{"formula": "ZnIn3AsSe4", "sg": "P1", "xc": "r²SCAN+rVV10 shifted to the HSE06 gap", "n_∞": 2.73, "ε_∞": 7.46, "index of refraction at 589 nm": 3.07, "long-wavelength birefringence": 0.044, "birefringence Δn at 589 nm": 0.059, "absorption threshold for vertical transitions at α = 1 μm⁻¹ [eV]": 1.74}
{"formula": "Rb2EuCl4", "sg": "I4/mmm", "xc": "r²SCAN+rVV10", "E_f [eV per atom]": -2.45}
{"formula": "LiNd5Se8", "sg": "I-4", "xc": "r²SCAN+rVV10", "electron effective mass in the ab plane [m_0]": 0.54, "electron mass parallel to the c-axis [m_0]": 0.76}
{"formula": "Zr6In2S", "sg": "Fm-3m", "xc": "r2SCAN", "K_0 [GPa]": 105}
{"formula": "AcP2O6Cl", "sg": "C2/c", "xc": "r2SCAN", "electron mass parallel to the c-axis [m_0]": 0.69, "conduction-band effective mass along a [m_0]": 0.88, "electron effective mass m_e* along the b direction [m_0]": 3.1}
{"formula": "Ag3Au5", "sg": "Pmm2", "xc": "r2SCAN", "wavelength of the reflectance dip [nm]": 460, "dip reflectivity R_dip [%]": 39}
{"formula": "molybdenum diphosphide", "sg": "C2/m", "xc": "r2SCAN", "atomic volume [Å3/atom]": 14.6}
{"formula": "RbUBr6", "sg": "R-3", "xc": "r²SCAN+rVV10", "total magnetic moment per atom [μB/atom]": 0.00}